First-principles data

Task: estimate the rev-vdW-DF2 result for Mo(PF<sub>3</sub>)<sub>6</sub>* dissociation into Mo(PF<sub>3</sub>)<sub>5</sub>* and PF<sub>3</sub>* on N-precovered Mo(110) (4.6 N/nm²) (periodic surface cell of 1.75 square nanometres) (remark: this method missed its lab check on clean surfaces' barriers; the layer rearranges into a higher form than its reference, and a lower one may exist; an adsorbed state may be short-lived; the search may have missed a lower arrangement of the layer; only an estimate, as no saddle converged).
Answer: reverse reaction barrier with respect to separately adsorbed products 4.18 eV

Task: estimate the RPBE//rev-vdW-DF2 result for the reaction CH3C(O)CHC(CH2)O* → CH3C(O)CHCCH2* + O* on Si-terminated IrSi(011) (axes b < a < c) precovered with 15.3 Si per nm² (1.57 nm² cell) (remark: the surface itself rearranges; the barrier may be too high, as the path starts above the reactants' lowest state; the layer is metastable).
Answer: reverse reaction barrier with respect to separately adsorbed products 2.18 eV

Task: estimate the rev-vdW-DF2 result for the reaction H2* → 2 H* on Ir(211) precovered with 2.2 hfac per nm² (1.82 nm² cell, hfac: hexafluoroacetylacetonate) (remark: this method missed its lab check on clean surfaces' barriers; the saddle is mainly another motion than the bond's breaking).
Answer: reverse reaction barrier with respect to separately adsorbed products 0.91 eV

Q: What does rev-vdW-DF2 give for the reaction H2* → 2 H* on Ni-terminated δ-Ni2Si(100) (axes b < a < c) precovered with 13.4 Si per nm² (periodic surface cell of 1.05 square nanometres) (remark: this method missed its lab check on clean surfaces' barriers; the surface itself rearranges)?
A: The reverse reaction barrier with respect to separately adsorbed products is 2.01 eV.

Q: What does rev-vdW-DF2 give for HCOOH* dissociation into HCO* and OH* on Ru(10-15) with 5.9 preadsorbed C<sub>2</sub>H<sub>5</sub> per nm² (periodic surface cell of 1.35 square nanometres) (remark: this method missed its lab check on clean surfaces' barriers; the layer rearranges into a higher form than its reference, and a lower one may exist; the layer rearranges into a lower form than its reference; the layer has a lower arrangement that the search missed; the barrier may be too high, as the path starts above the reactants' lowest state; the search may have missed a lower arrangement of the layer)?
A: The reverse reaction barrier with respect to separately adsorbed products is 1.39 eV.

Q: What does rev-vdW-DF2 give for the reaction Si2H6* → SiH3SiH2* + H* on Si-terminated tetragonal WSi2(112) precovered with 8.0 Cl per nm² (1.24 nm² cell) (remark: this method missed its lab check on clean surfaces' barriers; the surface itself rearranges; the layer rearranges into a lower form than its reference; the layer rearranges into a higher form than its reference, and a lower one may exist; the layer has a lower arrangement that the search missed; the saddle has no imaginary mode on a rigid slab; may include a further rebuilding of the surface)?
A: The reverse reaction barrier with respect to separately adsorbed products is 0.06 eV.

Task: estimate the RPBE//rev-vdW-DF2 result for the dissociation of adsorbed SiH<sub>2</sub>I<sub>2</sub> into adsorbed SiH<sub>2</sub>I and I on the Br-covered, Si-terminated Mo<sub>3</sub>Si(110) surface (7.4 Br nm⁻²) (periodic surface cell of 1.35 square nanometres) (remark: the layer rearranges into a higher form than its reference, and a lower one may exist).
Answer: reverse reaction barrier with respect to separately adsorbed products 0.64 eV

Q: What does rev-vdW-DF2 give for the reaction SiCl* → Cl* + Si* on Si-terminated NbSi2(10-12) precovered with 3.9 N per nm² (periodic surface cell of 1.53 square nanometres) (remark: this method missed its lab check on clean surfaces' barriers; the surface itself rearranges; the layer rearranges into a lower form than its reference; the layer has a lower arrangement that the search missed; the search may have missed a lower arrangement of the layer)?
A: The reverse reaction barrier with respect to separately adsorbed products is 0.40 eV.